Within r2SCAN, Ca2MgTe3 (Immm) (remark: doubtful) is found to have an average electron effective mass of 0.38 mₑ.

Within r2SCAN, Rb3OsO4 (I4/mmm) is found to have a V/N of 20.0 Å3/atom.

Within AM05, γ′-tetracobalt nitride (+2.25% biaxial strain in the (001) plane) is found to have a magnetic moment of 1.24 μB per atom.

Within SevenNet-l3i5 (machine-learned potential), Co4Pd3 (R-3m) is found to have a Hill-averaged shear modulus GH of 64.80 GPa, a Hill-averaged Young's modulus of 170.3 GPa, a stiffness matrix element C11 of 273.2 GPa, a stiffness matrix element C12 of 115.3 GPa, a stiffness matrix element C13 of 87.37 GPa and a stiffness matrix element C33 of 253.3 GPa.

W2TiS6 (P-6m2) was studied in optB88-vdW, where its near-Fermi-level density of states (DOS, window half-width ≈ 0.2 eV) equals 0.179 states/eV per atom.

HfTi2Ga4 (Immm) (at 8 GPa) was studied in vdW-DF, where its near-Fermi-level density of states (DOS, window half-width ≈ 0.2 eV) equals 0.444 states/eV per atom.

Within r2SCAN, In5BN5P (Cm) is found to have a cell length a of 18.41 Å, a lattice parameter b of 3.631 Å, a c lattice constant of 5.543 Å, a volumetric mass density of 6.158 g/cm3, an average nearest-neighbor distance of 2.003 Å and a conventional unit cell angle β of 93.03 °.

InNF (C2/m) was studied in sX-LDA (remark: doubtful: it relaxed to a cell whose proportions differ from the given one's by over 8%), where its calculated bandgap energy equals 1.62 eV.